Q: What does HSE06 with spin–orbit coupling give for p-type transport in Janus SnSeS in No. 156?
A: The peak thermoelectric power factor per relaxation time at 300 K is 12 ×10¹⁰ W/(m K² s), the peak thermoelectric power factor per relaxation time at 600 K is 32 ×10¹⁰ W/(m K² s) and the peak thermoelectric power factor per relaxation time at 900 K is 59 ×10¹⁰ W/(m K² s).

Task: estimate the r2SCAN result for SrGaTaO5 in C2/c (at 300 K).
Answer: κ_lat (a axis) 4.3 W m⁻¹ K⁻¹, b-direction phonon thermal conductivity kph 3.0 W m⁻¹ K⁻¹ and lattice thermal conductivity along the c axis 4.2 W m⁻¹ K⁻¹